Computed values

the sublimation Al2(CH2SiMe3)4(OSiMe3)2(s) → Al2(CH2SiMe3)4(OSiMe3)2(g) (CH2SiMe3 has SMILES C[Si](C)(C)[CH2-]) (molecular crystal, space group P-1, 2 formula units per primitive cell, hypothetical packing copied from the In analogue) was studied in r2SCAN+rVV10//rev-vdW-DF2 (remark: the same calculation in rev-vdW-DF2 missed its lab check on differences between like compounds), where its static sublimation energy (no vibrations) equals 155.7 kJ/mol and its sublimation enthalpy at 298 K (estimated as the static energy minus 2RT) equals 150.8 kJ/mol.